Computed values

[HSE06@PBE] SnAl₂MgO₆ (R32): theoretical smallest direct gap = 3.050 eV
[rSCAN] CdPbTe₂ (R3̄m) (remark: doubtful: the gap is so narrow that the bands may be crossed or inverted): theoretical VBM–CBM gap = 0.0 eV
[DFT (PBE)] antifluorite lithium telluride (Fm3̄m): static k value = 9
[DFT (PBEsol)] Sn₄CuAg₁₁ (Amm2), +0.8% (001) biaxial strain: average DOS within approximately ±0.4 eV of the Fermi level = 0.262 states/eV per atom, ΔE vs. the undeformed cell = 0.855 meV per atom, mean biaxial stress (tension positive) = 0.783 GPa
[DFT (PBE)] fcc iron (Fm3̄m) (remark: not the ground state): K_0 = 205 GPa; vs observed: bulk modulus 127 GPa (fcc, zero-pressure value from linear pressure fit, synchrotron X-ray diffraction)
[SCAN] KGaSiO4 (P63): formation energy from the elements = -2.6 eV/atom
[DFT (PBE)] SiGe (R3̄m), +2% (0001) biaxial strain (remark: doubtful: the gap is so narrow that the bands may be crossed or inverted): theoretical smallest direct gap = 0.094 eV
[LAK] PbPS₃, 2D sheet: theoretical smallest direct gap = 2.765 eV
[bond-order (force field)] Cd3SeTe2 (I-4m2), -1.6% biaxial strain in the (001) plane: volume = 31 Å3/atom
[DFT (PBE)] SnTiS₄, 2D sheet: electron affinity χ = 6.3 eV
[GW (G₀W₀@PBE)] KRbCl₂ (P4/mmm): theoretical VBM–CBM gap = 7.4 eV
[r2SCAN meta-GGA] CrVCl₆, 2D sheet, in-plane uniaxial ε = +0.5%, ⊥ shortest lattice translation: net magnetization = 0.6 μ_B/atom